Simulation summary

Mn4O24P6Sr (space group #148) by HSE06 hybrid DFT → largest atomic moment 2.59 μB, magnetisation 0.00 T, lead of parallel spins over the best other order -6 meV per magnetic atom
CoFe6Mn (space group #166) by r2SCAN meta-GGA → net moment 2.68 μB per atom
emplectite BiCuS2 by rev-vdW-DF2 → calculated band gap 0.51 eV [lab value: band gap 1.65 eV (approximate value)]
BN2SbSr3 (space group #19), (100)-oriented surface by r2SCAN+rVV10 → surface energy 0.71 J/m²